First-principles data

* Sr2Hg3Al in P-6m2: AM05 density of states within about 0.4 eV of the Fermi energy 0.497 states/eV per atom
* Zr2Ni2Sn in P4_2/mnm: r2SCAN+rVV10 density of states within about 0.4 eV of the Fermi energy 0.517 states/eV per atom
* Ta2V2CN3 in P3m1: r2SCAN+D3(BJ) density of states within about 0.4 eV of the Fermi energy 0.636 states/eV per atom
* SrMg2In6 in Immm, neutral vacant Sr site, 36 atoms per supercell: DFT (r2SCAN) density of states within about 0.4 eV of the Fermi energy 0.354 states/eV per atom
* Pt9Zn2Sn in P4/mmm, neutral C interstitial, 24 atoms per supercell: r2SCAN+SOC density of states within about 0.4 eV of the Fermi energy 0.496 states/eV per atom
* La4PdPt7Ag2Ga6 in I-42m: mBEEF density of states within about 0.4 eV of the Fermi energy 0.509 states/eV per atom
* Ti5Ge3 in Fmmm, neutral vacant Ge site (10-fold site), 32 atoms per supercell: DFT-PBEsol density of states within about 0.4 eV of the Fermi energy 1.094 states/eV per atom
* Ir3Ni7 in C2/m, neutral vacant Ni site (site 2 of 4), 30 atoms per supercell: mBEEF density of states within about 0.4 eV of the Fermi energy 1.525 states/eV per atom
* Zr8C4O3 in C2/m: HISS density of states within about 0.4 eV of the Fermi energy 0.270 states/eV per atom
* LaRuIrP2 in P4/nmm, neutral H interstitial, 30 atoms per supercell: hybrid DFT (HSE06) density of states within about 0.4 eV of the Fermi energy 0.252 states/eV per atom
* SrNi4SbAs2 in P4/mmm: HSEsol density of states within about 0.4 eV of the Fermi energy 0.526 states/eV per atom
* RuS (ruthenium monosulfide), two-dimensional crystal: WC density of states within about 0.4 eV of the Fermi energy 0.315 states/eV per atom
* Y6CoSn2 in P31m, neutral vacant Sn site, 27 atoms per supercell: OFR2 density of states within about 0.4 eV of the Fermi energy 1.234 states/eV per atom
* Pt2Au4GaSn5 in P1, long dopant–dopant distance: DFT (r2SCAN) density of states within about 0.4 eV of the Fermi energy 0.360 states/eV per atom, pair binding energy (negative = bound) -0.029 eV
* Fe3Co2Ni5 in P3m1, Cu replacing Ni (site 5 of 5), Cu doping level: 20%: MS-B86bl density of states within about 0.4 eV of the Fermi energy 0.944 states/eV per atom, spin polarization near the Fermi level -60.91 %, net spin magnetic moment per cell 13.96 μB, highest spin moment of any atom 2.626 μB
* La2Pd3AuSb4 in C222: vdW-DF-cx density of states within about 0.4 eV of the Fermi energy 0.378 states/eV per atom
* Sr2IrGa2 in C2/m, neutral Ga self-interstitial, 30 atoms per supercell: rev-vdW-DF2 density of states within about 0.4 eV of the Fermi energy 0.645 states/eV per atom
* NbO (niobium(II) oxide) in Pm-3m, Pt replacing Nb, 1 out of 12: MS1 density of states within about 0.4 eV of the Fermi energy 0.385 states/eV per atom
* Ca2MgPt7P3 in I-4m2: optB86b-vdW density of states within about 0.4 eV of the Fermi energy 0.336 states/eV per atom
* Ca2MgInO in P4/mmm: mBEEF density of states within about 0.4 eV of the Fermi energy 0.305 states/eV per atom
* Ag12Al5Ga in P-62m: HSE12s density of states within about 0.4 eV of the Fermi energy 0.246 states/eV per atom
* PtPdSi2 in P2_1/m, Al replacing Si (site 1 of 2), 25% Al-doped, at a (100) biaxial strain of -2% (ordered structure's axes): DFT (LDA) density of states within about 0.4 eV of the Fermi energy 0.219 states/eV per atom
* Mg6Sn5Bi in C2/m, neutral Sn vacancy (site 1 of 3), 24-atom cell: r2SCAN+rVV10 density of states within about 0.4 eV of the Fermi energy 0.385 states/eV per atom
* Mg12In3Ga in P4/mmm, neutral In-on-Mg antisite (site 5 of 5), 32 atoms per supercell: DFT (r2SCAN) density of states within about 0.4 eV of the Fermi energy 0.374 states/eV per atom